First-principles data

1. YNbSe2Te2 [P-6m2], at 6 GPa: r2SCAN+D3(BJ) volumetric strain -10.87 %
2. RuNi2Cu2 [C2/m], -3% biaxial strain in the (100) plane: CHGNet 0.3.0 (machine-learned potential) energy difference ΔE with respect to the unstrained lattice 17.32 meV atom⁻¹, mean in-plane stress (negative in compression) -8.182 GPa
3. tetragonal KIn2CP [P4mm, no. 99]: DFT-PBE formation energy 0.44 eV per atom
4. cubic VNiSi [F-43m, no. 216]: AM05 theoretical energy band gap 0.00 eV